{"compound": "a-InGaZnO4 at a low density of 5.24 g/cm³", "system": "In atom (neighbours O at 2.10, 2.14, 2.17, 2.19, 2.25 and 2.33 Å; nearest metal Zn at 3.00 Å), defect-free, quenched sample 2", "method": "r²SCAN ΔSCF", "remark": "not checked against measurements; a learned potential made the glass", "In 3d chemical shift in binding energy, referenced to the average of all In sites in the defect-free film [eV]": -0.04}